Hf1 O4 Zr1 (Pc), Sr–vacancy complex (SrHf–VO), compositionally ordered alloy by r²SCAN -> transition level above valence band (0/-1) 3.42 eV, transition level above valence band (-1/-2) 4.02 eV, transition level above valence band (-2/-4) 4.55 eV
P-Cu2MoS4, Nb-on-Mo substitution (NbMo) by r2SCAN+rVV10 with HSE06 band edges -> transition level above valence band (0/-1) 0.76 eV, transition level below conduction band (0/-1) 1.07 eV
B2 Mn4 O25 S6 (P-3), (0001) surface plane, Mn-terminated, with 3 O beneath, from the bulk band edges by r2SCAN+U -> ionization potential 6.09 eV
shcherbinaite (V2O5), (001) surface plane, O-terminated, with V beneath, from the bulk band edges by r2SCAN+rVV10 -> electron affinity 6.86 eV [experiment: V2O5 (Pmmn): electron affinity = 6.46 eV]
layered LiRhO2, (10-17) surface plane, terminated by a half layer of Li, with O beneath by r²SCAN -> filled surface states above valence top 0.21 eV, empty surface states below conduction bottom 0.57 eV, tensile surface stress averaged over directions 0.9 N/m
Bi2Te2Se0.867S0.133 (R-3m), configurationally random alloy by r2SCAN+rVV10 -> energy of formation -0.34 eV per atom
Li2CoGeS4 (Pc), (011) surface, ending in half a plane of Li over S, from the bulk band edges by r²SCAN -> ionization potential 5.91 eV
Sn5Se7 (C2/m), (100) surface, ending in Sn over Se, Se, Sn (out of SnSe) and Se by r2SCAN+rVV10 -> work function 4.52 eV